r²SCAN gives TlPd$_{5}$Ge in P4/mmm a cell volume per atom of 16.4 Å³/atom.

r²SCAN predicts that Y2Re3Ru in P63/mmc has a cell volume per atom of 18.3 Å³/atom.

r2SCAN+rVV10 predicts that In$_{2}$Ag$_{3}$TlS$_{6}$ in C222 has a cell volume per atom of 24.6 Å³/atom.

r²SCAN predicts that Bi$_{4}$GeTe$_{7}$ in P$\bar{3}$m1 has a cell volume per atom of 34.8 Å³/atom.

r²SCAN predicts that AuY$_{3}$O in Cmcm has a cell volume per atom of 21.2 Å³/atom.

r²SCAN predicts that LiN in Pnma has a cell volume per atom of 8.4 Å³/atom.

r²SCAN predicts that CaBeO2 in P3121 has a cell volume per atom of 10.5 Å³/atom.

r²SCAN predicts that W$_{2}$ScC$_{3}$ in R$\bar{3}$m has a cell volume per atom of 10.8 Å³/atom.